First-principles data

PBEsol run on Y3TaS7 (space group Cmcm) finished: bulk modulus K = 83 GPa
HSE06 run on orthorhombic AlGaYAs₃ (space group C222₁) finished: a-axis length = 6.067 Å, cell parameter along the c axis = 5.954 Å, ρ = 4.309 g/cm³, mean nearest-neighbour distance = 2.529 Å, mean bond length at the Al site for 4-fold coordination = 2.505 Å
PET-MAD-S 1.6 (machine-learned potential) run on tetragonal NbSbP₂O₁₀ (space group P4mm), +1.6% (001) biaxial strain, out-of-plane dimension fixed finished: E_strained − E_unstrained = 7.193 meV per atom, mean in-plane normal stress in the tension-positive convention = 6.002 GPa
TASK run on ZnS (space group P3m1), +1.8% shear strain between [0001] and [1-100] finished: calculated minimum vertical band gap = 3.838 eV; vs observed: unstrained ZnS (β, zincblende, F-43m): band gap = 3.84 eV
LDA run on hexagonal RhAuO₂ (space group P6₃/mmc) finished: formation energy = -0.79 eV/atom
optB88-vdW run on tetragonal ordered Si₀.₇₅Sn₀.₂₅ (space group I4/mmm) finished: average DOS within approximately ±0.2 eV of the Fermi level = 0.498 states/eV per atom, mean carrier speed at the Fermi energy = 13.29 10⁵ m/s
GW (G0W0 from r²SCAN) run on tetragonal Ga₂CdSe₄ (space group P4̄2m) finished: calculated minimum vertical band gap = 2.279 eV; vs observed: Ga2CdSe4 (thiogallate, I-4): smallest direct gap = 2.32 eV (300 K, allowed transition, optical)
PET-OMAD-S (machine-learned potential) run on TaNb5As2P4 (space group Imm2), -3% biaxial strain in the (001) plane, other dimensions held finished: E_strained − E_unstrained = 42.49 meV per atom, mean in-plane normal stress in the tension-positive convention = -15.17 GPa
GW (G0W0 from r²SCAN) run on tetragonal ReLi₃O₄ (space group I4̄2m), at 5 gigapascals finished: calculated minimum vertical band gap = 2.333 eV
BEEF-vdW run on Ca2AuIn3 (space group Cm) (remark: doubtful: it includes the strain energy of another functional's geometry) finished: formation energy = -0.47 eV/atom
rev-vdW-DF2 run on tetragonal SnCdCuAgSe₄ (space group I4̄) finished: calculated band-gap energy = 0.00 eV
MACE-MPA-0 (machine-learned potential) run on cubic La₃MgN (space group Pm3̄m) finished: atomic volume = 27.6 A^3/atom